First-principles data

[DFT-r2SCAN] D019 Ni3In, dilute Cu impurity (remark: it replaces Ni; with a chemical potential of 0.0 eV for the replaced atom): heat of solution from its element = 0.02 eV
[DFT-r2SCAN] Y3Ru4Ge13 [Pm-3n, cubic], (110) facet, top layer Y, then 2 Ge: work function = 3.6 eV
[DFT-r2SCAN] orthorhombic AgInS2, hole self-trapping (remark: no self-trapped carrier was found): trapping energy = 0.00 eV
[r²SCAN with HSE06 band edges] K4Er3ScO8 [R-3m, rhombohedral], zirconium-for-scandium substitution, growth conditions most conducive to defect formation (remark: further charges may be stable): formation energy with Fermi level in mid gap = -1.23 eV
[r²SCAN with HSE06 band edges] A-type La2O3, magnesium-for-lanthanum substitution, growth conditions most conducive to defect formation (remark: further charges may be stable): formation energy with Fermi level at valence band top (charge +1) = 0.89 eV, formation energy with Fermi level at valence band top (charge -1) = 3.29 eV
[PBE0] monoclinic HfO2 [P21/c], In on Hf's site next to Si on Hf's site (remark: some electrons of In_Hf–Si_Hf(-2) may be the host's own): binding energy (positive if they attract) (In_Hf(-1) + Si_Hf(-1) → In_Hf–Si_Hf(-2)) = 0.15 eV
[DD-RSH-CAM] Bi2SiO5 [Cmc2_1, orthorhombic], vacancy on the oxygen sublattice, 8b (0.25, 0.49, 0.22) (remark: further charges may be stable): transition level above valence band (+2/0) = 3.17 eV, transition level below conduction band (+2/0) = 1.76 eV
[r²SCAN+rVV10] Bi4Ge0.7Sn0.3Te7 [P-3m1, trigonal], randomly mixed alloy: mean nearest neighbour distances (Ge–Te) = 3.02 Å, mean nearest neighbour distances (Sn–Te) = 3.12 Å
[DFT-r2SCAN] Zn3InAlO6 [R3m], (11-20) surface, ending in Zn3InAlO6 over Zn3InAlO6, from the bulk band edges: ionization energy = 6.0 eV
[r²SCAN+rVV10 with HSE06 band edges] CuP10 [P-1, triclinic], arsenic-for-phosphorus substitution, Wyckoff position 2i (0.17, 0.13, 0.01), at the chemical potential limit that most favours the defect: formation energy with Fermi level at valence band top (charge 0) = 0.00 eV
[DFT-r2SCAN] LaPdTl [P-62m], (10-10) surface, ending in half a plane of LaPdTl over Tl: work function = 3.5 eV
[DFT-r2SCAN] Ge2ON2 [Cmc2_1, orthorhombic], (110) facet, top layer GeN, then O: outer atoms move out from slab middle (Ge) = -0.41 Å, outer atoms move out from slab middle (N) = -0.01 Å